We ran PBEsol on ordered Bi<sub>2</sub>Sb<sub>2</sub>Te<sub>1.5</sub>Se<sub>1.5</sub> [Cm] (remark: doubtful: it includes the strain energy of another functional's geometry) and found that its energy relative to the composition-weighted average of Bi<sub>8</sub>Te<sub>3</sub>Se<sub>3</sub> and Sb<sub>8</sub>Te<sub>3</sub>Se<sub>3</sub> in their C2/m forms is 3.799 meV atom⁻¹.